First-principles data

formula; case; method; remark; result
Y2Si2O7 (amorphous); one He atom, lowest-energy interstitial site of one cell, centre 2.51 Å from the nearest pristine host atom, shortest contact with the host He···O 2.54 Å, static configuration; r2SCAN+rVV10; a learned potential made the glass; "harmonic wavenumber of the guest with the glass held still (highest mode) 280 cm-1; harmonic wavenumber of the guest with the glass held still (2nd highest mode) 270 cm-1; harmonic wavenumber of the guest with the glass held still (3rd highest mode) 180 cm-1"
GeS2 (amorphous); one CH4 molecule, at the TS, bottleneck of one cell, d(center–nearest atom) = 2.28 Å in the unperturbed host, guest–host d_min = 2.67 Å for H···S; r2SCAN+rVV10; "a learned potential made the glass; what the saddle joins is unconfirmed; the barrier is only a lower bound for its path; one of the path's saddles is unconfirmed, so the barrier may be too low"; "harmonic wavenumber of the guest with the glass held still (13th highest mode) 220 cm-1; harmonic wavenumber of the guest with the glass held still (14th highest mode) 150 cm-1"
CaMgSi2O6 (amorphous); one H2O molecule, at one cell's bottleneck, in a ring of 3 Ca, 1 Mg, 2 Si and 6 O atoms, centred 1.14 Å from the nearest atom of the undisturbed glass, closest contact H to O 1.37 Å, at the transition state; r2SCAN+rVV10; "a learned potential made the glass; bonds of the glass change; for the intact gas, which may also react with the glass; a lower path may be missing"; "harmonic wavenumber of the guest with the glass held still (highest mode) 3530 cm-1; harmonic wavenumber of the guest with the glass held still (2nd highest mode) 2490 cm-1; harmonic wavenumber of the guest with the glass held still (3rd highest mode) 1640 cm-1; harmonic wavenumber of the guest with the glass held still (4th highest mode) 1170 cm-1; harmonic wavenumber of the guest with the glass held still (5th highest mode) 800 cm-1; harmonic wavenumber of the guest with the glass held still (6th highest mode) 560 cm-1"
LaAlO3 (amorphous); one Kr atom, lowest-energy interstitial site of one cell, centre 2.52 Å from the nearest pristine host atom, shortest contact with the host Kr···O 2.76 Å, static configuration; r2SCAN+rVV10; a learned potential made the glass; "harmonic wavenumber of the guest with the glass held still (highest mode) 160 cm-1; harmonic wavenumber of the guest with the glass held still (2nd highest mode) 110 cm-1; harmonic wavenumber of the guest with the glass held still (3rd highest mode) 110 cm-1"
amorphous La2Si2O7; one Ar atom, at one cell's lowest site, centred 2.22 Å from the nearest atom of the undisturbed glass, closest contact Ar to O 2.84 Å, at rest; r2SCAN+rVV10; "a learned potential made the glass; bonds of the glass change"; "harmonic wavenumber of the guest with the glass held still (highest mode) 170 cm-1; harmonic wavenumber of the guest with the glass held still (2nd highest mode) 140 cm-1; harmonic wavenumber of the guest with the glass held still (3rd highest mode) 60 cm-1"
ZrSiO4 (amorphous); one Ne atom, lowest-energy interstitial site of one cell, centre 2.55 Å from the nearest pristine host atom, shortest contact with the host Ne···O 2.64 Å, static configuration; r2SCAN+rVV10; a learned potential made the glass; "harmonic wavenumber of the guest with the glass held still (highest mode) 170 cm-1; harmonic wavenumber of the guest with the glass held still (2nd highest mode) 90 cm-1; harmonic wavenumber of the guest with the glass held still (3rd highest mode) 70 cm-1"